First-principles data

Q: What does our DFT code (r2SCAN) give for 10^19.1 cm⁻³ B-doped Si after growth at 1000 °C in 10^−2.5 bar of hydrogen followed by an anneal at 400 °C?
A: The common logarithm of the number of holes per cubic centimeter is 19.10, the log10 of the solid solubility limit in atoms/cm³ is 19.83 and the thermodynamic supersaturation is -0.248 eV.

Task: estimate the r2SCAN+rVV10 result for a (100) slab of B19 TiAu martensite.
Answer: surface energy σ 1.95 J/m^2

Q: What does DFT (r2SCAN) give for Si₃As₂ (C2/m)?
A: The average volume per atom is 22.7 Å^3/atom.

Task: estimate the RPBE result for a (112) slab of HoCuP₂ (P4/nmm).
Answer: DFT-RPBE adsorption energy E_ads of N 0.50 eV

Q: What does r2SCAN+rVV10 give for TlPb2Cl7 (P21/m)?
A: The net magnetic moment μ is 0.00 μ_B/atom.

Task: estimate the DFT code (PBE-D3) result for the boron compound B(SCC(F)(F)F)3 at 350°C.
Answer: ΔE_rxn on oxide -0.50 eV and base-10 logarithm of the selectivity for oxide -0.95

Q: What does r2SCAN+rVV10 give for LiNbCl₆ (R3̄)?
A: The E_form is -1.69 eV atom⁻¹.

Q: What does DFT-PBE give for a (110) slab of LaRh (Pm3̄m)?
A: The surface energy σ is 0.73 J/m^2.

Task: estimate the r2SCAN+rVV10 result for Na₂LaPt₂ (P3̄m1).
Answer: average volume per atom 24.5 Å^3/atom

Task: estimate the VASP (PBEsol with hybrid band edges) result for Cu₂O doped to 10^17.41 cm⁻³ with zinc, grown at 1100 °C in 10^0 bar of hydrogen with the anion chemical potential a fraction 1 of the way from the anion-poor to the anion-rich limit, and subsequently annealed at 490 °C (remark: hydrogen from H2 or its compound with the anion, whichever gives it the lower chemical potential).
Answer: acceptor energy level 0.145 eV

Q: What does DFT-PBE give for Al Σ5(210) with H and Sc?
A: The grain boundary energy per unit area is 0.044 J/m^2, the mean solute segregation energy is -0.561 eV per solute, the energy of segregation of the least tightly bound solute is -0.606 eV and the GB expansion is 1.09 Å.

Q: What does DFT (LDA) give for KVO₂(OH)₂ (P2₁2₁2₁) (compare: mixture)?
A: The volume in the local-density approximation is 12.15 Å^3/atom and the LDA formation energy is -2.081 eV atom⁻¹.